{"formula": "monoclinic V2O3", "case": "ion: Li, by: interstitial, directions: 1", "xc": "HSE06 (on a learned potential's structures, which DFT didn't relax again where its forces were small, with any size correction from that potential's own relaxations, and in HSE06's lattice)", "lithium interstitial migration energy along the most favorable pathway (HSE06) [eV]": 1.92}